Computed values

With LC-ωPBE-D3(BJ)/SMD//B3LYP-D4 with no outer waters, we obtain for the aqueous conversion of [Co(NH2OH)3(H2O)3]²⁺ (octahedral, quartet, ligand bound by 1 O on N and 2 amine N, protonated at O on N ×2 and amine N) to [Co(NH2OH)3(H2O)3]²⁺ (octahedral, doublet, ligand bound by 3 amine N, protonated at O on N ×3) (ligand, in any protonation state: hydroxylamine) (remark: not checked against measurements) a standard Gibbs energy change at 25 °C of 24.8 kJ/mol.

With r2SCAN+rVV10, we obtain for P42/nmc tetragonal ZrO2, Al on 12.5% of cation sites, compensating O vacancies on 3.12% of O sites (epitaxially strained to the (111) plane of the polar phase at -2% biaxial strain, in its own lowest-energy orientation, single Zr28Al4O62 SQS) (remark: this method missed its lab check; the tetragonal cell is distorted, and is tetragonal only on average) an energy relative to the antipolar Pbca film of -87.9 meV per formula unit.

With r2SCAN + T-matrix and Boltzmann transport, we obtain for F on C's site in 3C-SiC (F-43m) (charge +2, 1 unpaired electron, no free-carrier scattering, 1e20 defects/cm³) (remark: this method missed its lab check on dopants that give free carriers; the defect's scattering is probably a little low; leaves out scattering by the defect's spin or reorientation; may not be converged in the phonon mesh; rough, as an atom is too loosely held to be harmonic) a lattice thermal conductivity at 300 K (with only the defect's force-constant change) of 158 W/(m K).

With harmonic transition-state theory on optB88-vdW//rev-vdW-DF2, we obtain for the dissociation of adsorbed SiH2Cl2 into adsorbed SiH2Cl and Cl on CH2CHCH2-precovered Co/Si-terminated CoSi(100) (3.4 CH2CHCH2/nm²) (lateral cell area: 1.17 nm²) (remark: the same calculation in rev-vdW-DF2 missed its lab check on clean surfaces' barriers; the layer rearranges into a higher form than its reference, and a lower one may exist; the saddle has no imaginary mode on a rigid slab) a log10 of the backward rate constant in s⁻¹ (300 °C, per site at unit coverages) of 4.9.

Calculations on the reaction In(CH3)3(g) → In(CH3)2* + CH3* (dissociative adsorption) at the two atoms of one dimer (bare As and bare As) on bare (001) face of GaAs with the β-type centered (4×4) reconstruction (dimer located midway along its block, lateral cell area 1.28 nm²) with RPBE//r2SCAN+rVV10 (remark: r2SCAN+rVV10 missed its lab check on barriers) yield an activation barrier (from the adsorbed state) of 1.37 eV, a transition-state energy (relative to the separated reactants) of 1.58 eV, a reverse barrier of 1.71 eV and an overall barrier (largest rise from any state to a later one) of 1.58 eV.

Calculations on BF3 adsorbate on a clean In0.5Ga0.5As(110) substrate (coverage 0.69 × 10¹⁴ cm⁻², molecular state) with r2SCAN+rVV10 (remark: the alloy is an ordered stand-in) yield a shortest bond from adsorbate B to surface As of 2.27 Å and a largest change in B-F bond length on adsorption of 0.092 Å.

With r2SCAN+rVV10, we obtain for a 4-atom Bi cluster on bare MgO(100) (lowest heaped or upright form) a shortest Bi-Bi distance within the cluster of 2.97 Å, a shortest distance to a surface O atom of 3.27 Å, a net Bader charge on the cluster of -0.03 e, a net Hirshfeld spin moment on the cluster of 0.0 μB and an adhesion energy against the free cluster frozen in this shape (positive if bound) of 0.82 eV.

With ωB97X-D3(BJ), we obtain for the product complex for the gas-phase abstraction reaction Ga(C2H5)3 + O → Ga(C2H4)(C2H5)2 + OH (multiplicity = 3) an entropy at 298 K and 1 bar relative to the separated reactants of -98.7 J/(mol K), a Ga-O distance (additional bond between the two reactants) of 1.82 Å, a Ga-O Mayer bond order (additional bond between the two reactants) of 1.09, a total Hirshfeld charge on the first reactant's atoms of 0.43 e and a net spin population on the first reactant's atoms of 1.97.

With RPBE//r2SCAN+rVV10, we obtain for the etch step (*N)2(*NH)Si(CF3) + HCl(g) → (*N)2(*NH)SiCl + CHF3(g) (HCl replacing CF3) on β-Si3N4(0001) surface with 6.0 NH2 groups and 6.0 NH groups per nm² (1.50 nm² slab model) (remark: r2SCAN+rVV10 missed its lab check on barriers; a higher saddle may lie on the way; a proton is already shared or passed in the adsorbed state) an activation barrier (from the adsorbed state) of 2.69 eV.

Calculations on an F atom (bonded to 3 Co of the surface) of the adsorbed product of the step WF6 → WF5* + F* on bare Co(0001) (coverage 1.19 per nm²) with RPBE ΔSCF on r2SCAN+rVV10 geometries (remark: not checked against measurements; the product may have lower forms) yield a core-level F 1s binding-energy shift (relative to F bonded to W in gaseous WF6, after adding the adsorbate-free surface's work function) of -4.60 eV.

Calculations on interstitial H near the orthorhombic HfO2(100)/amorphous SiO2 interface (1.8 Å inside a-SiO2 from interface 1, coordinated by 1 O (q = +1) or 1 Si (q = -1)) with HSE06 hybrid DFT (remark: one site in one model; the H stays a proton, with its electrons on the stack's own atoms; this method missed its lab check) yield an effective correlation energy U (charge 0) of -2.83 eV.

With r2SCAN+rVV10, we obtain for the ligand transfer F* + WCl6 → Cl* + WFCl5, which hands Cl to a top Li atom (originally bonded to 5 F) on LiF(100) surface (A = 1.18 nm² per surface cell) (remark: not checked against measurements) an adsorption energy before reaction (negative if bound) of -0.45 eV, a reaction energy (from the separated reactants to the separated products) of 0.03 eV, a reaction energy (from the separated reactants to the adsorbed products, before desorption) of -0.50 eV and a desorption energy of the gaseous product of 0.53 eV.